First-principles data

1. Ti3Cu (110) (P4/mmm), 6.1 Å thick film: SOGGA work function 3.92 eV